r2SCAN run on HfTi4Ru (C2/m) finished: average volume per atom = 17.1 A^3/atom
r2SCAN run on MgNiB4 (Pbam) finished: interband ε_2 at 3 eV = 12, interband ε_2 at 5 eV = 7.5
r2SCAN+U+rVV10 shifted to the HSE06 gap run on Cs3HgMn2Cl9 (R-3m, #166) finished: n_∞ = 1.79, ε_∞ = 3.20, refractive index n (λ = 589 nm) = 1.82, birefringence Δn at long wavelengths = 0.021, optical anisotropy Δn (589 nm) = 0.022, constringence = 35
r2SCAN run on NbCrCo (Imma) finished: density of states at the Fermi energy = 0.98 per eV per atom
r2SCAN+rVV10 run on Ba2CaSe3 (Fddd, #70) finished: effective mass of electrons = 0.43 mₑ
r2SCAN+rVV10 run on Tl3Pb2NpS6 (C2/m, #12) finished: net magnetic moment μ = 0.00 Bohr magnetons per atom
r2SCAN run on Ca2Au4AlSi3 (P-4m2, #115) finished: ρλ figure of merit along the worst transport axis = 14.1 ×10⁻¹⁶ Ω m²
r2SCAN run on CePt3 (Pm-3m) finished: mean Bader charge on cerium atoms = 1.64 e, mean Bader charge on platinum atoms = -0.55 e
r2SCAN run on Hf4Zr3Ti (Pmm2, #25) finished: real part of the relative permittivity at 633 nm = -0.95, ε″(633 nm) = 29
r2SCAN run on Ag14ZnGe (Amm2, #38) finished: average volume per atom = 17.1 A^3/atom
r2SCAN run on Sr2SmPaO6 (P21/c) finished: effective mass of electrons = 28.00 mₑ
HSE06 run on VS2 (R3m, #160) finished: computed minimum direct band gap = 0.93 eV